compound & case & method & remark & ferroelectric switching barrier [meV per 10-atom cell] \\
\hline
monolayer CuInP2Se6 with a CuInP2S6-type structure & at +2% biaxial strain, uniform polarization reversal at fixed lattice & LDA & not checked against measurements & 89.12 \\
monolayer CuScP2Se6 with a CuInP2S6-type structure & uniform polarization reversal at fixed lattice & HSE06 on r2SCAN+rVV10 geometries & not checked against measurements; not at this method's own saddle & 40.52 \\